First-principles data

[HISS] TlNiGaF6 (11-20) surface (No. 149), 7.8 Å slab: computed energy gap = 6.38 eV
[PBEsol] FeCoAl2 (No. 123), Pt_Co, 1/8 substitution: lattice constant a = 4.032 Å, unit-cell parameter c = 2.837 Å, average distance from the dopant site to its 8 nearest neighbors = 2.538 Å, per-atom volume change ΔV/V0 = 1.512 %
[HSE06] Sc2BiSbTe6 (No. 6), 2D sheet, 1 monolayer: computed minimum direct band gap = 1.592 eV
[HSE06] W2FeB2 (P4/mbm), Cu substituting for Fe, 1 in 6: substitution energy = 0.82 eV
[PBEsol] Zr3Co2Cu3 (10-10) surface (No. 189), 17.0 Å slab: computed energy gap = 0.00 eV
[optB86b-vdW] Hf6TiC5N2 (No. 8), neutral V_Hf (site 6 of 6), relative to the pure elements, supercell of 42 atoms (remark: doubtful: it includes the strain energy of another functional's geometry): ΔEf = 6.82 eV
[r2SCAN+SOC] TiIrCuAl (No. 216), neutral Ti_Al, relative to the pure elements, supercell of 32 atoms: ΔEf = 0.49 eV
[HSE06] Pt2Si3 (No. 194): density of states N(E) averaged over approximately EF ± 0.4 eV = 0.230 states/eV per atom
[vdW-DF3-opt2] La3Pt2Zn4 (No. 12), Cu_Pt, 1/6 substitution: density of states N(E) averaged over approximately EF ± 0.4 eV = 0.764 states/eV per atom
[PBEsol] MgLaZn2In (1 0 0) surface (No. 119), 8.8 Å slab: computed energy gap = 0.00 eV
[LDA] La3Zn8GaIn3 (No. 2), pair in the middle configuration: density of states N(E) averaged over approximately EF ± 0.4 eV = 0.412 states/eV per atom
[PET-OMAD-S (machine-learned potential)] Sc3Ru2PdIn3 (10-10) surface (No. 189), 6.6 Å slab: surface energy per unit area = 1.46 J/m^2
[r2SCAN+SOC] BaAg2Bi2 (No. 129) (remark: doubtful: it includes the strain energy of another functional's geometry): E_form = -0.46 eV atom⁻¹
[HISS] BaZnTiSe4, (100)-cut slab, thickness ≈ 12 Å, indices referred to the ordered cell, S substituted for the outermost Se: computed energy gap = 3.10 eV
[OFR2] Mo6SnSe8 Chevrel phase, neutral Mo_i, relative to the pure elements, supercell of 30 atoms (remark: doubtful: it includes the strain energy of another functional's geometry): ΔEf = 1.11 eV
[r2SCAN+D3(BJ)] ZrSnTe4 (Cmc21), sheet, 2 layers: hole effective mass (harmonic mean over directions) = 0.422 mₑ
[r2SCAN+rVV10+SOC] Ga3AlN2P2 (Amm2), neutral Al-on-Ga antisite (site 2 of 2), 32-atom cell, from the pure elements: ΔEf = -1.08 eV
[PBEsol] Co2NiCuAl4 (No. 25), Ru_Co (site 1 of 2), 1/8 substitution: density of states N(E) averaged over approximately EF ± 0.4 eV = 0.411 states/eV per atom
[HSE06] SrZn2Sn2 (1 0 0) surface (No. 11), 9.4 Å slab (remark: doubtful: it includes the strain energy of another functional's geometry): surface energy per unit area = 0.59 J/m^2
[mBEEF] Hf6Fe5Ni (Immm), (001) surface, 6.6 Å film (remark: doubtful): WF = 4.25 eV
[PBEsol] HfZrTi2O8 (I-4): CBM effective mass = 4.95 mₑ
[HISS] CsLaTe2 (11-20) surface (No. 160), 4.7 Å slab (remark: doubtful: it includes the strain energy of another functional's geometry): surface energy per unit area = 0.31 J/m^2
[PBEsol+DMFT] LaFe2Si (R-3m), (11-20) surface, 8.1 Å film: largest screened d-shell local moment in the paramagnetic phase = 1.812 μB, maximum equal-time d-shell moment = 2.333 μB, effective mass enhancement = 3.468
[r2SCAN] Bi2C3N6 (No. 167): volume = 18.0 Å3/atom
[vdW-DF3-opt2] Cu2HgGeSe2Te2 (No. 5), In_Hg, 1/4 substitution: density of states N(E) averaged over approximately EF ± 0.4 eV = 0.194 states/eV per atom
[r2SCAN+SOC] Y2Zn4GaAl3 (P-4m2), neutral Y interstitial, 30-atom cell: density of states N(E) averaged over approximately EF ± 0.4 eV = 0.294 states/eV per atom
[PBEsol] CaInClBr2 (Cmcm): volume = 29.8 Å3/atom
[PBEsol] Ag5F4Br (I4/m), (100) surface, 3.9 Å film: ionisation energy = 5.62 eV
[TM] HfTaSi, (001)-cut slab, thickness ≈ 7 Å, indices referred to the ordered cell, Zr substituted for the outermost Hf: density of states N(E) averaged over approximately EF ± 0.2 eV = 0.711 states/eV per atom
[r2SCAN] Ga2Al5N7 (No. 160), C_N (site 1 of 7), 4.76% C substitution (remark: doubtful): computed largest energy gap near the Fermi level = 2.908 eV
[HSE06] ZrTiAg (1 0 0) surface (No. 129), 10.4 Å slab: computed energy gap = 0.00 eV
[r2SCAN] CrHg5O6 (C2/c), neutral Hg vacancy (site 2 of 3), 24-atom cell: largest displacement of a host atom = 1.020 Å